DFT results

1. CrAl₃ in I4/mmm: r2SCAN+rVV10 (remark: not the ground state) density of states within about 0.2 eV of the Fermi level 0.422 states/eV per atom, mean Fermi velocity 4.860 10⁵ m/s, spin polarisation near the Fermi level -22.01 %, largest spin moment on one atom 2.439 μB
2. Sr₃STe₂ in I4/mmm: PBEsol+D3(BJ) volume 31.7 Å³/atom